| compound | case | functional | remark | γ_surf (mean of both faces, relative to the crystal and free HCl and H2O at 0 K) [J m-2] | E_form referenced to monoclinic P21/c bulk and free molecular HCl and H2O at 0 K [meV per cation] | ΔE_bulk of the parent phase relative to the m-phase (P21/c) [meV per cation] |
|---|---|---|---|---|---|---|
| a free-standing (100) film of 8 cation layers cut from tetragonal (P42/nmc) Hf0.5Zr0.5O2 | indexed on a 3.6 × 3.6 × 5.2 Å cell, Hf and Zr in alternate planes, with 1 × (O replaced by 2 Cl) on each face per 37 Å² cell | one-shot HSE06 on r2SCAN+rVV10 orbitals and geometries | not checked against measurements | 0.42 | 245.9 | 125.5 |